Calculated properties

MoBe2 in I4/mmm by DFT-r2SCAN => net magnetization 0.0 μB per atom
MgBeSe2 in Pna2_1, no. 33 by DFT-r2SCAN => net magnetization 0.0 μB per atom
InGa3Sb2As2 in P2_1, no. 4 by r2SCAN+rVV10 => net magnetization 0.0 μB per atom
Ga2Si2O7 in Fdd2, no. 43 by DFT-r2SCAN => net magnetization 0.0 μB per atom